First-principles data

Q: What does SevenNet-0 (machine-learned potential) give for AlScSb2 (P6_3mc, No. 186)?
A: The formation energy is -0.4 eV atom⁻¹.

Task: estimate the PBEsol result for AuIn2Sn2Sb (P2/c) (2 + 2 superlattice).
Answer: formation energy 0.0 eV atom⁻¹

Q: What does SevenNet-l3i5 (machine-learned potential) give for SmNaTe2 (R-3m, No. 166)?
A: The formation energy is -1.3 eV atom⁻¹.

Q: What does AM05 give for AlSe (I4/mmm) (remark: doubtful: it includes the strain energy of another functional's geometry)?
A: The formation energy is -0.5 eV atom⁻¹.